{"compound": "clean (0001) face of Al2O3 in the alpha phase", "system": "O atom (bonded to C, and to Al of the surface) of intact adsorbed HCOOH, coverage 0.73 per nm²", "method": "PBEsol ΔSCF on r2SCAN+rVV10 geometries", "remark": "at best metastable, as a reacted form is lower; less sure, as electrons probably drifted into a level that the hole pulls down", "core-level O 1s binding energy (from the vacuum level of the adsorbate-free surface, calibrated to one measured line) [eV]": 539.53, "core-level O 1s binding-energy shift (relative to the substrate's own line) [eV]": 4.06}
{"compound": "bare AlN (10-10) substrate", "system": "O atom (in CH3O; bonded to C, and to Al of the surface) of reacted MeOH (split into CH3O (on Al) and H (on N)), coverage 1.08 per nm²", "method": "r2SCAN ΔSCF on r2SCAN+rVV10 geometries", "remark": "its lab check passed, but had no case like this; other products may be lower", "core-level O 1s binding energy (from the vacuum level of the adsorbate-free surface, calibrated to one measured line) [eV]": 535.44}
{"compound": "hydroxylated w-ZnO(0001) with a bridging OH coverage of 5.6 nm⁻²", "system": "surface O atom (bonded to 2 H and Zn; donating an H bond to O, donating an H bond to S; 0.6 Å above the adsorbate-free surface's top heavy atom) beside reacted H2S (split into SH (on Zn) and H (on O)), coverage 0.92 per nm²", "method": "r2SCAN ΔSCF on r2SCAN+rVV10 geometries", "remark": "its lab check passed, but had no case like this; the slab has an unscreened polarization field; the slab's own field lowers the top's lines by roughly 0.2 eV against the substrate's; other products may be lower", "core-level O 1s binding energy (from the vacuum level of the adsorbate-free surface, calibrated to one measured line) [eV]": 535.97, "core-level O 1s binding-energy shift (relative to the substrate's own line) [eV]": 2.70, "initial-state part of the O 1s shift (relative to the substrate's own line) [eV]": 1.05}
{"compound": "Ir(111), with a quarter layer of O in fcc hollows (2×2)", "system": "surface O atom (bonded to H and 2 Ir; donating an H bond to F; 0.4 Å above the adsorbate-free surface's top heavy atom) beside reacted HF (split into F (on Ir) and H (on O)), coverage 0.98 per nm²", "method": "r2SCAN ΔSCF on r2SCAN+rVV10 geometries", "remark": "its lab check passed, but had no case like this; other products may be lower", "core-level O 1s binding energy (from the Fermi level, calibrated to one measured line) [eV]": 530.27}
{"compound": "amorphous La2O3 on amorphous SiO2", "system": "mean line of the regular O atoms inside the amorphous SiO2 in a stack", "method": "HSE06 ΔSCF", "remark": "one small model of the interface; includes this model's interface dipole", "core-level O 1s binding energy (from the valence band maximum of amorphous La2O3, calibrated to one measured line) [eV]": 530.77}
{"compound": "amorphous SiO2 sandwiched between Ru(0001) electrodes with 1.1 additional O atoms/nm²", "system": "O atom (bonded to 1 Si at 1.61 Å and 1 Ru at 1.99 Å with an angle of 121°; 2.0 Å into the amorphous SiO2 from the electrode's outer plane) in a stack", "method": "r2SCAN ΔSCF", "remark": "atoms' shifts narrowly missed their lab check; one small model of the interface; the oxide's binding energies are probably too high", "core-level O 1s binding energy (from the Fermi level, calibrated to one measured line) [eV]": 529.56}
{"compound": "bare amorphous InGaZnO4", "system": "O atom (in C5HF6O2; bonded to C, and to In of the surface) of reacted hexafluoroacetylacetone (enol) (split into C5HF6O2 (on In and Zn) and H (on O)), coverage 0.86 per nm²", "method": "HSE06 ΔSCF on r2SCAN+rVV10 geometries", "remark": "its lab check passed, but had no case like this; one small patch, and a learned potential made the glass; other products may be lower", "core-level O 1s binding energy (from the vacuum level of the adsorbate-free surface, calibrated to one measured line) [eV]": 538.26, "core-level O 1s binding-energy shift (relative to the substrate's own line) [eV]": 2.21}
{"compound": "orthorhombic Hf0.5Zr0.5O2 between TiN(111) electrodes with 5.6 more O per nm²", "system": "O atom (bonded to 1 Hf at 2.03 Å and 3 Ti at 2.12 to 2.15 Å; 3.1 Å from the defect's centre; 1.2 Å outside the electrode's outer plane that the polarization points towards) at Al on Hf's site (3.1 Å into the orthorhombic Hf0.5Zr0.5O2 from the electrode's outer plane that the polarization points towards) in a stack", "method": "PBEsol ΔSCF on r2SCAN geometries", "remark": "atoms' shifts narrowly missed their lab check; one small model of the interface; the oxide has a head-to-head domain wall; the oxide's binding energies are probably too high", "core-level O 1s binding energy (from the Fermi level, calibrated to one measured line) [eV]": 531.46}
{"compound": "α-cristobalite SiO2(101) with 4.9 Cl per nm²", "system": "surface O atom (bonded to 2 Si; 2.9 Å below the surface's top heavy atom; one of 8 alike)", "method": "PBEsol ΔSCF on r2SCAN+rVV10 geometries", "remark": "its lab check passed, but had no case like this", "core-level O 1s binding energy (from the vacuum level, calibrated to one measured line) [eV]": 538.40}
{"compound": "hydroxylated bixbyite Y2O3(111), with 3.1 bridging OH per nm²", "system": "O atom (in ClMoO2; bonded to Mo, and to Y of the surface; one of 2 alike) of the adsorbed product of the step O-H* + MoO2Cl2 → O-MoO2Cl* + HCl, coverage 0.52 per nm²", "method": "r2SCAN ΔSCF on r2SCAN+rVV10 geometries", "remark": "its lab check passed, but had no case like this; the product may have lower forms; less sure, as electrons probably drifted into a level that the hole pulls down", "core-level O 1s binding energy (from the vacuum level of the adsorbate-free surface, calibrated to one measured line) [eV]": 535.74, "core-level O 1s binding-energy shift (relative to the substrate's own line) [eV]": 2.84, "final-state (screening) part of the O 1s shift (relative to the substrate's own line) [eV]": 0.00}
{"compound": "TiN(001)/a-HfO2/TiN(001) stack with 5.2 extra O atoms per nm²", "system": "O atom (bonded to 2 Hf at 1.95 to 1.96 Å with an angle of 141°; 4.5 Å into the amorphous HfO2 from the electrode's outer plane) in a stack", "method": "PBEsol ΔSCF on r2SCAN geometries", "remark": "atoms' shifts narrowly missed their lab check; one small model of the interface; the stack has a lower, rebuilt form; the oxide's binding energies are probably too high", "core-level O 1s binding energy (from the Fermi level, calibrated to one measured line) [eV]": 529.58}
{"compound": "Ru(0001), with a quarter layer of O in hcp hollows (2×2)", "system": "surface O atom (bonded to 3 Ru, and to Mg of the adsorbate; 0.1 Å above the adsorbate-free surface's top heavy atom) beside intact adsorbed MgCp2, coverage 0.99 per nm²", "method": "r2SCAN ΔSCF on r2SCAN+rVV10 geometries", "remark": "its lab check passed, but had no case like this; partly dissociated, with a bond stretched by over 18%", "core-level O 1s binding energy (from the Fermi level, calibrated to one measured line) [eV]": 530.41}
{"compound": "hydroxylated (-111) surface of monoclinic HfO2 with 2.3 terminal and 2.3 bridging OH groups per nm²", "system": "O atom (in C3H5O2; bonded to C, and to Hf of the surface; one of 2 alike) of reacted EtCOOH (split into C3H5O2 (on Hf) and H (on O)), coverage 0.76 per nm²", "method": "r2SCAN ΔSCF on r2SCAN+rVV10 geometries", "remark": "its lab check passed, but had no case like this; other products may be lower", "core-level O 1s binding energy (from the vacuum level of the adsorbate-free surface, calibrated to one measured line) [eV]": 537.12, "core-level O 1s binding-energy shift (relative to the substrate's own line) [eV]": 1.92, "initial-state part of the O 1s shift (relative to the substrate's own line) [eV]": 0.86, "final-state (screening) part of the O 1s shift (relative to the substrate's own line) [eV]": 1.06}
{"compound": "hydroxylated m-ZrO2(-111) termination (per nm²: 2.3 terminal OH, 2.3 μ-OH, 2.3 H2O)", "system": "surface O atom (bonded to H and 2 Zr; donating an H bond to O; 1.0 Å below the surface's top heavy atom; one of 3 alike)", "method": "r2SCAN ΔSCF on r2SCAN+rVV10 geometries", "remark": "its lab check passed, but had no case like this", "core-level O 1s binding energy (from the vacuum level, calibrated to one measured line) [eV]": 536.10, "core-level O 1s binding-energy shift (relative to the substrate's own line) [eV]": 1.59, "initial-state part of the O 1s shift (relative to the substrate's own line) [eV]": 0.49, "final-state (screening) part of the O 1s shift (relative to the substrate's own line) [eV]": 1.10}
{"compound": "bare W(110)", "system": "O atom (bonded to C, and to 2 W of the surface; one of 2 alike) of intact adsorbed Mo(CO)6, coverage 0.88 per nm²", "method": "r2SCAN ΔSCF on r2SCAN+rVV10 geometries", "remark": "its lab check passed, but had no case like this; at best metastable, as a reacted form is lower", "core-level O 1s binding energy (from the Fermi level, calibrated to one measured line) [eV]": 531.36}
{"compound": "bare CoSi2(111) slab whose topmost trilayer is Si–Co–Si", "system": "O atom (bonded to C, and to Si of the surface) of intact adsorbed CF3COOH, coverage 0.91 per nm²", "method": "r2SCAN ΔSCF on r2SCAN+rVV10 geometries", "remark": "its lab check passed, but had no case like this; at best metastable, as a reacted form is lower", "core-level O 1s binding energy (from the Fermi level, calibrated to one measured line) [eV]": 531.88}
{"compound": "bare Mo(110)", "system": "O atom (bonded to C; one of 3 alike) of intact adsorbed Mo(CO)6, coverage 0.89 per nm²", "method": "r2SCAN ΔSCF on r2SCAN+rVV10 geometries", "remark": "its lab check passed, but had no case like this; partly dissociated, with a bond stretched by over 18%; a charge-transfer final state, so the main line may lie higher", "core-level O 1s binding energy (from the Fermi level, calibrated to one measured line) [eV]": 532.64}
{"compound": "amorphous In2O3 with an amorphous HfO2 overlayer", "system": "mean line of the regular O atoms inside the amorphous In2O3 in a stack", "method": "HSE06 ΔSCF", "remark": "one small model of the interface", "core-level O 1s binding energy (from the valence band maximum of amorphous In2O3, calibrated to one measured line) [eV]": 527.44}
{"compound": "Al-doped HfO2/SiO2 on Si(001)", "system": "mean line of the regular O atoms inside the amorphous HfO2 in a stack", "method": "PBEsol ΔSCF on HSE06 geometries", "remark": "one small model of the interface; includes this model's interface dipole", "core-level O 1s binding energy (from the valence band maximum of Si, calibrated to one measured line) [eV]": 531.40}
{"compound": "OH/H-terminated Ge(100)-(2×1) (one of each per dimer, all OH on the same side of the dimer row)", "system": "surface O atom (bonded to Ge, and to Hf of the adsorbate; 0.1 Å above the adsorbate-free surface's top heavy atom) beside the adsorbed product of the step O-H* + HfCl4 → O-HfCl3* + HCl, coverage 0.78 per nm²", "method": "HSE06 ΔSCF on r2SCAN+rVV10 geometries", "remark": "its lab check passed, but had no case like this; the product may have lower forms", "core-level O 1s binding energy (from the vacuum level of the adsorbate-free surface, calibrated to one measured line) [eV]": 535.12}
{"compound": "chlorine-passivated Si(100)-2×1 surface with a single Cl on every dimer atom", "system": "O atom (in O2S; bonded to S, and to Si of the surface) of reacted SO2 (inserted into a surface Si-Si bond), coverage 0.85 per nm²", "method": "PBEsol ΔSCF on r2SCAN+rVV10 geometries", "remark": "its lab check passed, but had no case like this; other products may be lower", "core-level O 1s binding energy (from the vacuum level of the adsorbate-free surface, calibrated to one measured line) [eV]": 537.44}
{"compound": "bare GaN (10-10) substrate", "system": "O atom (in C2H3O2; bonded to C, and to Ga of the surface; one of 2 alike) of reacted acetic acid (split into C2H3O2 (on Ga) and H (on N)), coverage 1.01 per nm²", "method": "r2SCAN ΔSCF on r2SCAN+rVV10 geometries", "remark": "its lab check passed, but had no case like this; other products may be lower", "core-level O 1s binding energy (from the vacuum level of the adsorbate-free surface, calibrated to one measured line) [eV]": 537.53}
{"compound": "W(110)/amorphous HfO2/W(110) stack", "system": "O atom (bonded to 3 Hf at 2.04 to 2.27 Å; 3.5 Å into the amorphous HfO2 from the electrode's outer plane) in a stack", "method": "PBEsol ΔSCF on r2SCAN geometries", "remark": "atoms' shifts narrowly missed their lab check; one small model of the interface; the stack has a lower, rebuilt form; the oxide's binding energies are probably too high", "core-level O 1s binding energy (from the Fermi level, calibrated to one measured line) [eV]": 531.04}
{"compound": "hydroxylated cubic bixbyite In2O3(111) (3.4 bridging OH/nm²)", "system": "surface O atom (bonded to H and 3 In; donating an H bond to S; 0.9 Å below the adsorbate-free surface's top heavy atom) beside reacted EtSH (split into C2H5S (on In) and H (on O)), coverage 0.56 per nm²", "method": "HSE06 ΔSCF on r2SCAN+rVV10 geometries", "remark": "its lab check passed, but had no case like this; other products may be lower", "core-level O 1s binding energy (from the vacuum level of the adsorbate-free surface, calibrated to one measured line) [eV]": 535.83, "core-level O 1s binding-energy shift (relative to the substrate's own line) [eV]": 2.01}
{"compound": "O-terminated TiN(111) (1 ML of O on the sites of the next N layer, with H on one third of the O atoms)", "system": "surface O atom (bonded to H, and to C of the adsorbate; donating an H bond to O; 2.0 Å above the adsorbate-free surface's top heavy atom) beside reacted butanal (turned into C4H9O2 (with OH from the slab, on Ti)), coverage 1.08 per nm²", "method": "PBEsol ΔSCF on r2SCAN+rVV10 geometries", "remark": "its lab check passed, but had no case like this; an idealized termination; other products may be lower; the hole is probably overscreened in this small cell", "core-level O 1s binding energy (from the Fermi level, calibrated to one measured line) [eV]": 532.93}
{"compound": "clean (001) face of TiO2 in the anatase structure", "system": "surface O atom (bonded to 3 Ti; 2.5 Å below the surface's top heavy atom; one of 9 alike)", "method": "r2SCAN ΔSCF on r2SCAN+rVV10 geometries", "remark": "the real surface's full reconstruction is left out", "core-level O 1s binding energy (from the vacuum level, calibrated to one measured line) [eV]": 535.38}
{"compound": "Si0.5Ge0.5(100)-(2×1) slab whose dimer atoms each carry one H", "system": "O atom (in C4H12HfO4; bonded to C and Hf; O-C 1.40 Å, O-Hf 1.95 Å) of reacted Hf(OMe)4 (inserted into a surface Ge-Si bond), coverage 0.82 per nm²", "method": "PBEsol ΔSCF on r2SCAN+rVV10 geometries", "remark": "its lab check passed, but had no case like this; one random arrangement of the alloy; other products may be lower", "core-level O 1s binding energy (from the vacuum level of the adsorbate-free surface, calibrated to one measured line) [eV]": 536.04}
{"compound": "TaN(001)/a-Al2O3/TaN(001) stack with 4.8 extra O atoms per nm²", "system": "added O atom (bonded to 4 Ta at 2.02 to 2.05 Å; 3.3 Å into the electrode from the electrode's outer plane) at interstitial O (3.3 Å into the electrode from the electrode's outer plane) in a stack", "method": "PBEsol ΔSCF on r2SCAN geometries", "remark": "atoms' shifts narrowly missed their lab check; one small model of the interface; the stack has a lower, rebuilt form; includes a wider rearrangement of the stack", "core-level O 1s binding energy (from the Fermi level, calibrated to one measured line) [eV]": 531.53}
{"compound": "clean Cu(111) surface", "system": "O atom (bonded to S, and to Cu of the surface) of intact adsorbed SO2, coverage 1.14 per nm²", "method": "RPBE ΔSCF on r2SCAN+rVV10 geometries", "core-level O 1s binding energy (from the Fermi level, calibrated to one measured line) [eV]": 530.20}
{"compound": "TiN(001)/a-ZrO2/TiN(001) stack with 5.2 extra O atoms per nm²", "system": "O atom (bonded to 3 Zr at 2.08 to 2.22 Å; 4.0 Å into the amorphous ZrO2 from the electrode's outer plane) in a stack", "method": "r2SCAN ΔSCF", "remark": "atoms' shifts narrowly missed their lab check; one small model of the interface; the oxide's binding energies are probably too high", "core-level O 1s binding energy (from the Fermi level, calibrated to one measured line) [eV]": 529.71}
{"compound": "bare C54-TiSi2(001)", "system": "O atom (bonded to C; O-C 1.14 Å) of intact adsorbed W(CO)6, coverage 0.64 per nm²", "method": "r2SCAN ΔSCF on r2SCAN+rVV10 geometries", "remark": "its lab check passed, but had no case like this; the thin slab distorts; the surface is metastable, as it has a lower form; at best metastable, as a reacted form is lower; a charge-transfer final state, so the main line may lie higher", "core-level O 1s binding energy (from the Fermi level, calibrated to one measured line) [eV]": 533.16}
{"compound": "orthorhombic-phase Hf0.5Zr0.5O2 layer contacted on both sides by W(001), with oxygen added at 6.0 atoms nm⁻²", "system": "O atom (bonded to 1 W at 2.05 Å and 2 Zr at 2.14 to 2.19 Å; 2.6 Å from the defect's centre; 2.0 Å into the orthorhombic Hf0.5Zr0.5O2 from the electrode's outer plane that the polarization points towards) at H on O's site (1.1 Å outside the electrode's outer plane that the polarization points towards) in a stack", "method": "LAK ΔSCF on r2SCAN geometries", "remark": "atoms' shifts narrowly missed their lab check; one small model of the interface; the stack has a lower, rebuilt form; includes a wider rearrangement of the stack; the oxide's binding energies are probably too high", "core-level O 1s binding energy (from the Fermi level, calibrated to one measured line) [eV]": 530.36}